[DD-PBE0 on HSE06 geometries] β-Si3N4 (No. 176), interstitial Ti atom (Ti_i), charge 0, spin 1, about Ci symmetry, nucleus: N with 3 Si at 1.73 Å, 3.31 Å from the atom with the most spin, mean of 2 alike (remark: this charge is never the stable one): isotropic ¹⁴N hyperfine coupling a = 3.10 MHz, axial ¹⁴N hyperfine coupling b (A∥ = a + 2b) = 0.40 MHz, quadrupole coupling eQVzz/h of ¹⁴N = -2.32 MHz, net spin on the atom (in its Voronoi cell) = 0.028 electrons